Calculated properties

| crystal | space group | case | theory | remark | mean electron mass [m_e] |
|---|---|---|---|---|---|
| Li3Lu2ScPt3Sn3 | Imm2 | - | DFT (r2SCAN) | doubtful | 1.17 |
| RbAgPbF6 | P312, #149 | - | optB88-vdW | doubtful: it relaxed to a cell whose proportions differ from the given one's by over 8% | 1.06 |
| delafossite CuTaN2 | R-3m | on the lattice of NaTaN2 | DFT (PBEsol) | doubtful | 0.82 |
| Be2Mg2Se3S | Cm | - | DFT (r2SCAN) | - | 0.50 |
| Na2InYIBr5 | P1, #1 | - | DFT (r2SCAN) | doubtful | 1.37 |
| AgAlSiTe4 | I-4, #82 | - | DFT (PBEsol) | - | 0.41 |
| SrSbH | R3m | - | DFT-LDA | doubtful: the gap is so narrow that the bands may be inverted | 0.33 |
| MgAt2 | P42/nmc, #137 | - | r²SCAN+D3(BJ) | - | 0.21 |
| TiAuAl | F-43m | - | WC | - | 0.61 |
| Sc2CaSnO6 | R3, #146 | - | DFT-LDA | - | 0.59 |
| KHgF | P4/nmm, #129 | - | DFT (r2SCAN) | - | 0.38 |
| RbKAlF5 | Pmmm | - | AM05 | - | 0.59 |
| SrAlInSnO6 | R3, #146 | - | DFT (r2SCAN) | - | 0.37 |
| Ga3AlAsSb3 | Pmm2 | - | TPSS | doubtful: the gap is so narrow that the bands may be inverted | 0.12 |
| ZnY2O4 | Fd-3m | - | AM05 | - | 0.34 |
| KLi2F3 | Immm, #71 | - | r²SCAN+SOC | - | 0.64 |
| CaSnSeO6 | P312, #149 | - | PBEsol+D3 | - | 0.46 |
| YAlWO6 | P312, #149 | - | DFT (r2SCAN) | - | 1.21 |
| Ta3NbCo4Si4 | P-43m, #215 | - | DFT (r2SCAN) | - | 0.27 |
| TeSeO6 | R32 | 2 + 2 superlattice | DFT-LDA | - | 0.43 |
| In2Ga2AlAs5 | R3m, #160 | - | MS2 | doubtful: the gap is so narrow that the bands may be inverted | 0.03 |
| Ca3AlGaAs4 | C2 | - | MGGAC | - | 0.56 |
| MgAl2GeN4 | I-42m, #121 | - | DFT (r2SCAN) | - | 0.33 |
| ZnGeTeO6 | P312, #149 | - | DFT (r2SCAN) | - | 0.28 |